Crystal  System  Theory  Remark  Result
B_C + H near the 4H-SiC/SiO₂ interface (polar faces)  3.8 Å into the 4H-SiC from interface 1, the Si face, (0001), of 4H-SiC against SiO2  HISS  one site in one model; not checked against measurements  ΔE_pass (molecular H₂ reference, EF at 4H-SiC midgap, negative if exothermic) 0.42 eV
layered hexagonal (held flat) AlN with Ca on 8.33% of the cation sites and Ti on 8.33% of the cation sites  clamped to the wurtzite phase's (0001) plane at 0% biaxial strain, one quasi-random Al40Ca4Ti4N48 cell  LDA  the same calculation in HSE06 missed its lab check  calculated bandgap energy (counting any defect levels) 0.96 eV
reactant complex (RC) for the ligand-exchange reaction PtF₆ + BCl₃ → PtClF₅ + BCl₂F in the gas phase  triplet  ωB97X-D3(BJ)  -  entropy minus the summed entropies of the isolated reactants, all at 1 bar and 298 K -129.4 J/(mol K); Hirshfeld partial charge summed over the first reactant's atoms -0.32 e; α minus β electron population on the first reactant's atoms 1.00
reaction Ir(CH₂CHCH₂)₂* + O* → Ir(CH₂CHCH₂)(CH₂CHCH)* + OH* on the Ir(111) surface  -  harmonic transition-state theory on r2SCAN+rVV10//rev-vdW-DF2  the same calculation in rev-vdW-DF2 missed its lab check on barriers  common logarithm of the rate constant of the forward reaction in s⁻¹ per site, at 200 °C and unit coverages 1.1; common logarithm of the rate constant of the forward reaction in s⁻¹ per site, at 300 °C and unit coverages 3.2; common logarithm of the rate constant of the forward reaction in s⁻¹ per site, at 400 °C and unit coverages 4.6; base-10 logarithm of the per-site reverse rate constant in s⁻¹ at 300 °C and unit coverages 1.5